Computed values

We ran r²SCAN on VCu3O6 in Cmc21 and found that its lattice parameter a is 7.927 Å, its lattice parameter b is 11.88 Å, its unit-cell parameter c is 5.306 Å, its density is 4.487 g/cm³, its mean nearest-neighbour distance is 1.781 Å and its minimum atomic pair distance r$_{min}$ is 1.660 Å. When bismuth-site antimony in La$_3$Sn$_4$Bi in I4/mcm, no. 140 (1 in every 4 substituted) is calculated with r²SCAN, the lattice parameter a is 8.773 Å, the unit-cell parameter c is 12.63 Å, the mean dopant-site bond length (CN = 6) is 3.209 Å and the change in average atomic volume is -0.343 %.